First-principles data

Formula  System  Functional  Remark  Result
elementary step *Hf(NH2)Cl2 → *Hf(HCl)(NH)Cl on the Hf/N-terminated (100) surface of HfN  -  r²SCAN+rVV10//rev-vdW-DF2  the same calculation in rev-vdW-DF2 missed its lab check; the path's real top is probably higher; only an estimate, as no saddle converged  transition-state energy relative to the adsorbed reactant 2.41 eV
reaction C2H6* → 2 CH3* on Sc/Si-terminated ScSi(010) (axes c < a < b)  -  r²SCAN+rVV10//rev-vdW-DF2  the same calculation in rev-vdW-DF2 missed its lab check  transition-state energy relative to the adsorbed reactant 2.28 eV; apparent activation barrier, referenced to the gas-phase reactant 1.89 eV
reaction Ru(acac)2(CO)2* → Ru(CH3C(O)CHC(CH2)O)(acac)(CO)2* + H* on Ru(10-15) precovered with 4.1 CH3 per nm²  1.69 nm² cell, acac: acetylacetonate  optB88-vdW//rev-vdW-DF2  the same calculation in rev-vdW-DF2 missed its lab check on clean surfaces' barriers  transition-state energy relative to the adsorbed reactant 0.68 eV
reaction Ni(CH2CHCH2)(Cp)* → Ni(CH2CHCH)(Cp)* + H* on Ni/Si-terminated NiSi(111) precovered with 2.6 N(CH3)2 per nm²  surface cell area 1.16 nm²  optB88-vdW//rev-vdW-DF2  the same calculation in rev-vdW-DF2 missed its lab check on clean surfaces' barriers; the layer rearranges into a higher form than its reference, and a lower one may exist; the barrier may be too low, as DFT didn't follow the whole path  transition-state energy relative to the adsorbed reactant 1.27 eV
elementary step MoO2Br2* → MoOBr2* + O* on tetragonal MoSi2(112) (Si termination) with N(CH3)2 pre-adsorbed at 4.0 per nm²  surface cell area 1.24 nm²  rev-vdW-DF2  this method missed its lab check on clean surfaces' barriers; the surface itself rearranges  transition-state energy relative to the adsorbed reactant 0.32 eV; ΔΔE_TS (covered − clean, each vs. gas phase) 0.52 eV
elementary step AlCl3* → AlCl2* + Cl* on RuAl(100) (Al termination) with PF3 pre-adsorbed at 1.9 per nm²  surface cell area 1.07 nm²  r²SCAN+rVV10//rev-vdW-DF2  the same calculation in rev-vdW-DF2 missed its lab check on clean surfaces' barriers  transition-state energy relative to the adsorbed reactant 0.60 eV; apparent activation barrier, referenced to the gas-phase reactant -2.05 eV
dissociation of adsorbed SiH3N(C(CH3)(NCH(CH3)2))(CH(CH3)2) into adsorbed iPr-amd and adsorbed SiH3 on Co/Si-terminated CoSi2(110)  iPr-amd: N,N'-diisopropylacetamidinate  RPBE//rev-vdW-DF2  a lower, chelated state may have been missed; the path may rise further; it probably has a faster way to split; only an estimate, as no saddle converged; the reactant is unbound in this method, so this means little  transition-state energy relative to the adsorbed reactant 0.00 eV
the reaction TaH2(NH3)Cp2* → TaH2Cp2* + NH3* on N-terminated ε-TaN(10-11)  -  rev-vdW-DF2  this method missed its lab check; an adsorbate's ring lies on the surface, and has nearly left its metal  transition-state energy relative to the adsorbed reactant 0.71 eV
decomposition of surface-bound HCOOH to surface-bound HCOO and H on Mo(110) with 3.6 coadsorbed PF3 per nm²  surface cell area 1.12 nm²  optB88-vdW//rev-vdW-DF2  the same calculation in rev-vdW-DF2 missed its lab check on clean surfaces' barriers  transition-state energy relative to the adsorbed reactant 0.79 eV; reverse barrier height, Eb,rev, from products at infinite separation on the surface 1.84 eV; ΔΔE_TS (covered − clean, each vs. gas phase) -0.06 eV
reaction Cu(CF3C(O)CC(CF3)O)(cod)* → Cu(cod)* + CF3C(O)CC(CF3)O* on Al/Cu-terminated θ-CuAl2(101)  cod: 1,5-cyclooctadiene  RPBE//rev-vdW-DF2  the saddle has no imaginary mode on a rigid slab  transition-state energy relative to the adsorbed reactant 0.11 eV
splitting of chemisorbed CH3NH into adsorbed CH3N and a hydrogen adatom on Al-terminated Ni2Al3(10-11)  -  rev-vdW-DF2  this method missed its lab check  transition-state energy relative to the adsorbed reactant 1.51 eV
reaction NiCp(NO)* → Ni(cyclo[CCHCHCHCH])(NO)* + H* on Al/Ni-terminated NiAl(110) precovered with 3.0 (Cp) per nm²  surface cell area 1.64 nm²  RPBE//rev-vdW-DF2  the reactant is unbound in this method, so this means little  transition-state energy relative to the adsorbed reactant 2.04 eV
the reaction Al(EtCp)Cl2* → AlCl2* + (EtCp)* on Al/Co-terminated CoAl(110)  -  rev-vdW-DF2  this method missed its lab check; an adsorbate's ring lies on the surface, and has nearly left its metal; the program warned about an electronic state  transition-state energy relative to the adsorbed reactant 0.59 eV
decomposition of surface-bound CF3C(O)2CHC(CF3)O to surface-bound CF3C(O)2CC(CF3)O and hydrogen adatom on Ir(100)  -  r²SCAN+rVV10//rev-vdW-DF2  the same calculation in rev-vdW-DF2 missed its lab check  transition-state energy relative to the adsorbed reactant 0.58 eV
reaction SiH3CH3* → CH3* + SiH3* on Si-terminated TaSi2(10-12) precovered with 7.9 CH3 per nm²  surface cell area 1.53 nm²  RPBE//rev-vdW-DF2  the surface itself rearranges; the layer rearranges into a lower form than its reference; an adsorbed state may be short-lived; the layer has a lower arrangement that the search missed; the barrier may be too high, as the path starts above the reactants' lowest state; counts from the reactant's rearranged layer; the top may be too high, as its layer is in a higher form than the reactant's; further bonds break past the saddle; the reactant is unbound in this method, so this means little  transition-state energy relative to the adsorbed reactant 2.35 eV
reaction N2* → 2 N* on Si-terminated tetragonal WSi2(112) precovered with 14.5 Si per nm²  surface cell area 1.24 nm²  optB88-vdW//rev-vdW-DF2  the same calculation in rev-vdW-DF2 missed its lab check on clean surfaces' barriers; the surface itself rearranges; the layer rearranges into a lower form than its reference; an adsorbed state may be short-lived; the barrier may be far too high, as the path may not begin at the reactant's lowest pose; the search may have missed a lower arrangement of the layer  transition-state energy relative to the adsorbed reactant 0.93 eV
the reaction Ti(N(CH3)2)3(Cp)* → Ti(cyclo[CCHCHCHCH])(N(CH3)2)3* + H* on N/Ti-terminated TiN(100)  -  optB88-vdW//rev-vdW-DF2  the same calculation in rev-vdW-DF2 missed its lab check  transition-state energy relative to the adsorbed reactant 1.02 eV
CHCCHCHCHC* dissociation into CCHCHCHC* and CH* on Pt(111)  -  optB88-vdW//rev-vdW-DF2  the same calculation in rev-vdW-DF2 missed its lab check  transition-state energy relative to the adsorbed reactant 1.19 eV
the reaction CH3NC(CH3)O* → CH3C(O)NCH2* + H* on Co(0001)  -  r²SCAN+rVV10//rev-vdW-DF2  the same calculation in rev-vdW-DF2 missed its lab check  transition-state energy relative to the adsorbed reactant 0.85 eV
decomposition of adsorbed Si3H8 to adsorbed SiH3SiH2SiH2 and adsorbed H on silicon-terminated C54 TiSi2(111) with 8.8 preadsorbed bromine atoms per square nanometer  surface cell area 1.36 nm²  RPBE//rev-vdW-DF2  the surface itself rearranges; the layer rearranges into a lower form than its reference; it may split as it lands; the layer has a lower arrangement that the search missed; counts from the reactant's rearranged layer; the top may be too high, as its layer is in a higher form than the reactant's; the search may have missed a lower arrangement of the layer; may include a further rebuilding of the surface; the layer is metastable; the reactant is unbound in this method, so this means little  transition-state energy relative to the adsorbed reactant 3.20 eV
the reaction CH3N(CH2)CH2* → CH2N(CH2)CH2* + H* on Al/Cu-terminated η2-CuAl(001) (axes b < c < a)  -  optB88-vdW//rev-vdW-DF2  the same calculation in rev-vdW-DF2 missed its lab check  transition-state energy relative to the adsorbed reactant 1.39 eV
elementary step SiHCl3* → SiHCl2* + Cl* on Mo3Si(110) (Si termination) with CO pre-adsorbed at 3.0 per nm²  surface cell area 1.35 nm²  optB88-vdW//rev-vdW-DF2  the same calculation in rev-vdW-DF2 missed its lab check on clean surfaces' barriers; DFT didn't follow the whole path  transition-state energy relative to the adsorbed reactant 0.12 eV; reverse barrier height, Eb,rev, from products at infinite separation on the surface 0.92 eV
reaction Rh(CH2CHCHCH2)(Cp)* → Rh(cyclo[CCHCHCHCH])(CH2CHCHCH2)* + H* on Rh(100)  -  optB88-vdW//rev-vdW-DF2  the same calculation in rev-vdW-DF2 missed its lab check; an adsorbate's ring lies on the surface, and has nearly left its metal; it probably has a faster way to split  transition-state energy relative to the adsorbed reactant 0.51 eV
elementary step SiH2Cl2* → SiHCl2* + H* on the F-precovered (10.2 per nm²) Si-terminated IrSi(011) surface, axes b < a < c  surface cell area 1.57 nm²  r²SCAN+rVV10//rev-vdW-DF2  the same calculation in rev-vdW-DF2 missed its lab check on clean surfaces' barriers; the surface itself rearranges; the layer rearranges into a lower form than its reference; an adsorbed state may be short-lived; it may split as it lands; the layer has a lower arrangement that the search missed; counts from the reactant's rearranged layer; the search may have missed a lower arrangement of the layer; may include a further rebuilding of the surface  transition-state energy relative to the adsorbed reactant 0.40 eV
reaction Hf(MeCp)* → Hf(cyclo[C(CH2)CHCHCHCH])* + H* on Si-terminated HfSi(210) (axes b < c < a)  -  RPBE//rev-vdW-DF2  the barrier may be too low, as DFT didn't follow the whole path  transition-state energy relative to the adsorbed reactant 0.97 eV
the reaction H2* → 2 H* on Al/Ir-terminated IrAl(110) precovered with 4.9 I per nm²  1.02 nm² cell  optB88-vdW//rev-vdW-DF2  the same calculation in rev-vdW-DF2 missed its lab check on clean surfaces' barriers; it may split as it lands  transition-state energy relative to the adsorbed reactant 1.16 eV
reaction Al(N(CH3)2)Br2* → Al(N(CH3)2)Br* + Br* on Al-terminated D023-ZrAl3(110)  -  RPBE//rev-vdW-DF2  -  transition-state energy relative to the adsorbed reactant 0.05 eV; apparent activation barrier, referenced to the gas-phase reactant -1.47 eV
SiHBr3* → SiBr3* + H* on Si-terminated ZrSi2(021) (c < a < b)  -  RPBE//rev-vdW-DF2  the reactant is unbound in this method, so this means little  transition-state energy relative to the adsorbed reactant 0.22 eV
elementary step SiCl4* → SiCl3* + Cl* on NiSi2(111) (Si termination) with CH2CHCH2 pre-adsorbed at 5.2 per nm²  surface cell area 1.15 nm²  r²SCAN+rVV10//rev-vdW-DF2  the same calculation in rev-vdW-DF2 missed its lab check on clean surfaces' barriers; the surface itself rearranges; the layer has a lower arrangement that the search missed; the search may have missed a lower arrangement of the layer; the barrier may be too low, as DFT didn't follow the whole path  transition-state energy relative to the adsorbed reactant 2.53 eV